At the r2SCAN level, Gd₁₅CuSi₈O₄₀ [P1, #1] shows a shear modulus of 55 GPa and an elastic modulus of 145 GPa. At the r2SCAN level, Sn₃VMo₃SbO₁₆ [Cmm2, #35] shows a maximum local magnetic moment of 1.23 Bohr magnetons, a magnetic polarization J of 0.00 T, an unsigned degree of spin polarisation at E_F of 61 % and a FM stabilisation energy against the most favourable competing order of -12 meV per magnetic atom. At the r2SCAN+rVV10 level, Ba3Bi2Se6 [C2/m] shows a bulk modulus B of 42 GPa. At the HSEsol level, Be2GeSi7O18 [P1] shows a mean atomic volume of 11.9 Å³ per atom. At the r2SCAN+U level, delafossite silver cobaltite [R3̄m, #166] shows a bulk modulus B of 188 GPa. According to r2SCAN, BCT-zinc(II) oxide has an enthalpy of formation of -1.60 eV per atom. When ZnO (zincite, P63mc) is measured, the formation enthalpy is -348.3 kJ/mol, or -1.805 eV/atom (298 K). At the r2SCAN level, Pt₃GaGe₅ [P3m1, #156] shows a shear modulus of 25 GPa and an elastic modulus of 72 GPa. According to r2SCAN+rVV10, a (102)-oriented CuGaSi₂P₄ surface [I4̄2m, #121] has an E_surf of 1.11 J/m^2. According to r2SCAN, Na₃CuNb₂Sb₂O₁₂ [R3̄, #148] has an enthalpy of formation of -2.08 eV per atom. At the the study of a defect (r2SCAN+rVV10, against HSE06's band edges, with one trapped carrier's self-interaction removed) level, the P_S defect in LiNdS₂ [R3̄m, #166] shows a ΔE_f of the defect at midgap under optimal growth conditions for its formation of 1.57 eV. At the r2SCAN+U level, Ba₂NdFeO₆ [Fm3̄m, #225] shows an enthalpy of formation of -2.63 eV per atom. At the r2SCAN+rVV10 level, RbYMnTe₃ [Cmcm, #63] shows a maximum local magnetic moment of 4.25 Bohr magnetons, a magnetic polarization J of 0.00 T and a FM stabilisation energy against the most favourable competing order of -61 meV per magnetic atom.